DFT results

Compound; Symmetry; Case; Theory; Result
Y₃CuZn₂; #123; -; GGA-PBEsol; "resistivity times mean free path, ρλ (in the basal plane) 12.55 10⁻¹⁶ Ω m²; resistivity times mean free path, ρλ (along c) 18.66 10⁻¹⁶ Ω m²; Poisson's ratio (Hill average) 0.289; longitudinal speed of sound in a polycrystal 4.385 km/s; transverse speed of sound in a polycrystal 2.388 km/s; elastic Debye temperature 286.6 K"
RhCu₂; #164; -; vdW-DF-C09; "resistivity times mean free path, ρλ (in the basal plane) 6.765 10⁻¹⁶ Ω m²; resistivity times mean free path, ρλ (along c) 7.986 10⁻¹⁶ Ω m²"
LaNiAl₃; #107; -; SOGGA; "resistivity times mean free path, ρλ (in the basal plane) 13.21 10⁻¹⁶ Ω m²; resistivity times mean free path, ρλ (along c) 14.47 10⁻¹⁶ Ω m²; Poisson's ratio (Hill average) 0.268; longitudinal speed of sound in a polycrystal 5.733 km/s; transverse speed of sound in a polycrystal 3.226 km/s; elastic Debye temperature 402.3 K"
ZnAgCu; #107; -; r²SCAN; "resistivity times mean free path, ρλ (in the basal plane) 7.755 10⁻¹⁶ Ω m²; resistivity times mean free path, ρλ (along c) 9.419 10⁻¹⁶ Ω m²"
VTa; #129; on the lattice of VW; GGA-PBEsol; "resistivity times mean free path, ρλ (in the basal plane) 4.177 10⁻¹⁶ Ω m²; resistivity times mean free path, ρλ (along c) 4.245 10⁻¹⁶ Ω m²"
Sr2YS3; P-3m1; -; GGA-PBEsol; "resistivity times mean free path, ρλ (in the basal plane) 21.85 10⁻¹⁶ Ω m²; resistivity times mean free path, ρλ (along c) 114.1 10⁻¹⁶ Ω m²; Poisson's ratio (Hill average) 0.236; longitudinal speed of sound in a polycrystal 5.495 km/s; transverse speed of sound in a polycrystal 3.229 km/s; elastic Debye temperature 369.5 K"
MgScPt; I4mm; -; r²SCAN; "resistivity times mean free path, ρλ (in the basal plane) 16.03 10⁻¹⁶ Ω m²; resistivity times mean free path, ρλ (along c) 44.00 10⁻¹⁶ Ω m²"
NiAs-type AlAs; P63/mmc; -; GGA-PBEsol; "resistivity times mean free path, ρλ (in the basal plane) 27.95 10⁻¹⁶ Ω m²; resistivity times mean free path, ρλ (along c) 22.08 10⁻¹⁶ Ω m²"
MgCuGa; I4mm; -; GGA-PBEsol; "resistivity times mean free path, ρλ (in the basal plane) 9.022 10⁻¹⁶ Ω m²; resistivity times mean free path, ρλ (along c) 9.498 10⁻¹⁶ Ω m²"
CaCuAgSi₂; #119; -; GGA-PBEsol; "resistivity times mean free path, ρλ (in the basal plane) 15.88 10⁻¹⁶ Ω m²; resistivity times mean free path, ρλ (along c) 11.56 10⁻¹⁶ Ω m²; Poisson's ratio (Hill average) 0.276; longitudinal speed of sound in a polycrystal 5.612 km/s; transverse speed of sound in a polycrystal 3.120 km/s; elastic Debye temperature 401.0 K"
Ti2Ni2GeSi; P4mm; -; GGA-PBEsol; "resistivity times mean free path, ρλ (in the basal plane) 29.90 10⁻¹⁶ Ω m²; resistivity times mean free path, ρλ (along c) 23.15 10⁻¹⁶ Ω m²; Poisson's ratio (Hill average) 0.279; longitudinal speed of sound in a polycrystal 6.680 km/s; transverse speed of sound in a polycrystal 3.701 km/s; elastic Debye temperature 517.2 K"
TiCuRhGa; #119; on the lattice of TiIrRhGa; r²SCAN; "resistivity times mean free path, ρλ (in the basal plane) 12.99 10⁻¹⁶ Ω m²; resistivity times mean free path, ρλ (along c) 19.19 10⁻¹⁶ Ω m²"